{"compound": "ScInAl2O6", "space_group": "P-3m1", "method": "DFT-r2SCAN", "mean atomic volume [Å3/atom]": 10.6}
{"compound": "SnPdCuAg", "space_group": "F-43m, No. 216", "method": "DFT-r2SCAN", "density of states N(E) averaged over approximately E_F ± 0.2 eV [states/eV per atom]": 0.297, "average electron speed at the Fermi level [10⁵ m/s]": 11.26}
{"compound": "ordered Si0.5Sn0.5", "space_group": "R-3m, No. 166", "system": "(11-20)-plane biaxial strain: +1%", "method": "DFT-PBEsol", "remark": "without LO-TO splitting", "highest optical phonon frequency at Γ [cm-1]": 436}
{"compound": "ZnHgBeTe3", "space_group": "Cm, No. 8", "method": "MACE-MPA-0+D3(BJ) (machine-learned potential)", "remark": "without LO-TO splitting", "highest optical phonon frequency at Γ [cm-1]": 476}
{"compound": "MnSe", "space_group": "R-3m, No. 166", "method": "DFT (LDA)", "remark": "doubtful", "electron effective mass m* [m_e]": 0.64}
{"compound": "ordered Ga0.75Al0.25P", "space_group": "P-4m2, No. 115", "system": "at the lattice parameters of Ga3AlAs4", "method": "DFT-r2SCAN", "elastic tensor component C33 [GPa]": 101.9, "elastic tensor component C44 [GPa]": 58.51, "ν_VRH": 0.137, "longitudinal wave velocity of the polycrystalline aggregate [km s⁻¹]": 5.979, "transverse elastic wave velocity in the polycrystal [km s⁻¹]": 3.877, "Debye characteristic temperature from elastic data [K]": 446.6}
{"compound": "ReMo", "space_group": "Cmm2, No. 35", "method": "DFT-r2SCAN", "density of states N(E) averaged over approximately E_F ± 0.2 eV [states/eV per atom]": 0.842}
{"compound": "ordered PtGe0.25Si0.75", "space_group": "Pm, No. 6", "method": "SevenNet-0 (machine-learned potential)", "formation energy per atom [eV atom⁻¹]": -0.64}
{"compound": "AuCuO2", "space_group": "R-3m, No. 166", "system": "pressure: 2 GPa", "method": "DFT-PBE", "relative volume variation [%]": -1.496}
{"compound": "ordered AlSe0.75S0.25", "space_group": "P3m1, No. 156", "method": "rSCAN", "electron effective mass m* [m_e]": 0.71}
{"compound": "HfTiO4", "space_group": "I41md", "system": "+0.75% biaxial strain in the (001) plane", "method": "DFT-HSE06", "computed min. direct gap [eV]": 4.081}
{"compound": "ordered Ge0.5Si0.5O2", "space_group": "P21/c, No. 14", "system": "+2.25% strain applied along the [001] axis", "method": "PBE+D3", "electron effective mass m* [m_e]": 0.35}